DFT results

Task: estimate the MACE-MPA-0+D3(BJ) (machine-learned potential) result for BaSb2O6 (C2/m).
Answer: modulus of rigidity (Hill average) 40.82 GPa, E_Hill 104.1 GPa, highest phonon frequency at q = 0 for the cell used in the calculation 772.0 cm⁻¹, Poisson's ratio (Voigt–Reuss–Hill average) 0.275, polycrystalline longitudinal elastic wave velocity vl 4.944 km/s and S-wave velocity of the polycrystalline material 2.756 km/s

Q: What does MACE-MPA-0 (machine-learned potential) give for Ga7P3As3Sb (R3m)?
A: The modulus of rigidity (Hill average) is 35.23 GPa, the E_Hill is 90.04 GPa, the elastic stiffness coefficient c11 is 117.5 GPa, the elastic stiffness coefficient c12 is 42.43 GPa, the elastic stiffness coefficient c13 is 38.87 GPa and the elastic stiffness coefficient c33 is 133.5 GPa.

Task: estimate the SevenNet-0 (machine-learned potential) result for Nb5Mo3 (Cmmm).
Answer: modulus of rigidity (Hill average) 24.79 GPa, E_Hill 71.42 GPa, Poisson's ratio (Voigt–Reuss–Hill average) 0.441, polycrystalline longitudinal elastic wave velocity vl 5.096 km/s, S-wave velocity of the polycrystalline material 1.661 km/s and θD^el 217.3 K

Q: What does PET-OMat-S (machine-learned potential) give for LaCu2HgSi (I4mm)?
A: The modulus of rigidity (Hill average) is 17.68 GPa, the E_Hill is 49.64 GPa, the elastic stiffness coefficient c11 is 144.6 GPa, the elastic stiffness coefficient c12 is 51.48 GPa, the elastic stiffness coefficient c13 is 72.19 GPa and the elastic stiffness coefficient c33 is 100.6 GPa.

Task: estimate the PBEsol result for Na5LiCl3Br3 (P1).
Answer: modulus of rigidity (Hill average) 2.68 GPa, E_Hill 7.64 GPa, highest phonon frequency at q = 0 for the cell used in the calculation 320.1 cm⁻¹, excess enthalpy over a mechanical mixture of P-4m2 Li2ClBr and P-4m2 Na2ClBr 2.943 meV/atom, Poisson's ratio (Voigt–Reuss–Hill average) 0.424 and polycrystalline longitudinal elastic wave velocity vl 3.073 km/s

Task: estimate the LDA result for K2NiCl4 (P4/mmm).
Answer: modulus of rigidity (Hill average) 11.80 GPa, E_Hill 29.62 GPa, elastic stiffness coefficient c11 40.28 GPa, elastic stiffness coefficient c12 6.34 GPa and elastic stiffness coefficient c13 13.71 GPa

Task: estimate the MACE-MPA-0 (machine-learned potential) result for FeNi5 (P4/mmm).
Answer: modulus of rigidity (Hill average) 91.10 GPa, E_Hill 237.5 GPa, elastic stiffness coefficient c11 348.1 GPa, elastic stiffness coefficient c12 87.77 GPa, elastic stiffness coefficient c13 166.3 GPa and elastic stiffness coefficient c33 277.8 GPa

Task: estimate the PET-MAD-S 1.6 (machine-learned potential) result for Zr2TiN (Immm).
Answer: modulus of rigidity (Hill average) 76.54 GPa, E_Hill 189.8 GPa, Poisson's ratio (Voigt–Reuss–Hill average) 0.240, polycrystalline longitudinal elastic wave velocity vl 6.135 km/s, S-wave velocity of the polycrystalline material 3.589 km/s and θD^el 460.2 K

Task: estimate the PBEsol result for Cs2AlCl5 (I4mm).
Answer: modulus of rigidity (Hill average) 5.29 GPa, E_Hill 13.70 GPa, elastic stiffness coefficient c11 16.39 GPa, elastic stiffness coefficient c12 6.93 GPa and elastic stiffness coefficient c13 9.00 GPa

Task: estimate the PET-OMAD-S (machine-learned potential) result for In3AlAs2Bi2 (Fmm2).
Answer: modulus of rigidity (Hill average) 18.24 GPa, E_Hill 48.16 GPa, Poisson's ratio (Voigt–Reuss–Hill average) 0.320, polycrystalline longitudinal elastic wave velocity vl 3.325 km/s, S-wave velocity of the polycrystalline material 1.710 km/s and θD^el 181.0 K

Task: estimate the PBEsol result for SrIn2SnO6 (R3).
Answer: modulus of rigidity (Hill average) 53.49 GPa, E_Hill 142.4 GPa, elastic stiffness coefficient c11 238.7 GPa, elastic stiffness coefficient c12 129.4 GPa and elastic stiffness coefficient c13 90.28 GPa

Task: estimate the PBEsol result for Al2AsSb (P3m1).
Answer: modulus of rigidity (Hill average) 31.91 GPa, E_Hill 81.45 GPa, elastic stiffness coefficient c11 107.0 GPa, elastic stiffness coefficient c12 41.24 GPa and elastic stiffness coefficient c13 30.99 GPa

Q: What does PET-MAD-S 1.6 (machine-learned potential) give for Pt3AuZn4 (P4/mmm)?
A: The modulus of rigidity (Hill average) is 50.74 GPa, the E_Hill is 136.8 GPa, the elastic stiffness coefficient c11 is 241.4 GPa, the elastic stiffness coefficient c12 is 98.38 GPa, the elastic stiffness coefficient c13 is 129.8 GPa and the elastic stiffness coefficient c33 is 162.5 GPa.

Q: What does PET-OMAD-S (machine-learned potential) give for In4NP2Bi (Pmm2)?
A: The modulus of rigidity (Hill average) is 18.31 GPa, the E_Hill is 50.14 GPa, the Poisson's ratio (Voigt–Reuss–Hill average) is 0.369, the polycrystalline longitudinal elastic wave velocity vl is 3.783 km/s, the S-wave velocity of the polycrystalline material is 1.722 km/s and the θD^el is 197.6 K.

Task: estimate the PBEsol result for Ba2SbAsO6 (Fm-3m).
Answer: modulus of rigidity (Hill average) 72.79 GPa, E_Hill 186.6 GPa, Poisson's ratio (Voigt–Reuss–Hill average) 0.281, polycrystalline longitudinal elastic wave velocity vl 5.939 km/s, S-wave velocity of the polycrystalline material 3.275 km/s and θD^el 452.1 K

Q: What does PET-OMat-S (machine-learned potential) give for Nb2VZn (P4/mmm)?
A: The modulus of rigidity (Hill average) is 39.52 GPa, the E_Hill is 108.8 GPa, the elastic stiffness coefficient c11 is 216.8 GPa, the elastic stiffness coefficient c12 is 134.7 GPa, the elastic stiffness coefficient c13 is 119.0 GPa and the elastic stiffness coefficient c33 is 168.9 GPa.